First-principles data

Within DFT (LDA), the (010) surface of orthorhombic Ga3NP2 (space group Imm2, orthorhombic) (5.5 Å thin film) is found to have a CBM depth below vacuum of 5.23 eV. Within vdW-DF-cx, the (001) surface of monoclinic NbO4Rh (space group P2/c, monoclinic) (5.1 Å thin film) is found to have a CBM depth below vacuum of 5.33 eV. Within BEEF-vdW, a sheet of Hf3Ti2S10 (space group C2/m) (2 layers) is found to have a CBM depth below vacuum of 5.91 eV. The (11-20) surface of rhombohedral CdInPSe (space group R3m, rhombohedral) (6.3 Å thin film) was studied in DFT-PBEsol, where its CBM depth below vacuum equals 4.27 eV.